Calculated properties

PdSr2O3 (space group Immm), partner: Au(111) by a learned potential, on a structure that it relaxed and DFT didn't -> work of adhesion to Au(111) from a machine-learning potential (structure relaxed with the potential, not with DFT) 0.69 J m⁻²